We ran r²SCAN+U+rVV10 on CsPbCrCl6 in P312 and found that its E_form is -1.6 eV atom⁻¹.
When CsBrF2 in R-3m is calculated with HSE06, the theoretical bandgap energy is 4.9 eV.
When NaMgScBr6 in P-31c is calculated with r²SCAN+rVV10, the ΔE_hull is 9 meV/atom, the cohesive energy of the solid is 3.61 eV atom⁻¹ and the D_calc is 3.74 g/cm3.
We ran r²SCAN+rVV10 on Y8ZnTe4Se3 in R-3m and found that its Fermi-level density of states is 0.47 per eV per atom.